First-principles data

glassy InGaZnO<sub>4</sub>, In atom (neighbours O at 2.04, 2.18, 2.18 and 2.22 Å; nearest metal Zn at 2.83 Å; 2.55 Å from the defect) at an O vacancy holding one H (charge 0; as H on metal; the missing O was bonded to 1 In and 3 Zn; nearest metals Zn at 1.7 Å, Zn at 1.9 Å, Zn at 2.6 Å, In at 2.7 Å and Ga at 3.2 Å)
functional: HSE06 on r2SCAN geometries
remark: not checked against measurements; a learned potential made the glass; this method's Ga and In couplings were 30 to 70% too small in two measured radicals; the isotropic part lacks core polarization; this form is never the stable one in HSE06
¹¹⁵In Fermi contact hyperfine coupling: 1537 MHz
principal value of A(¹¹⁵In) with the smallest magnitude: 1468 MHz
principal value of A(¹¹⁵In) with the second-largest magnitude: 1472 MHz
strongest principal hyperfine coupling to the indium-115 nucleus: 1671 MHz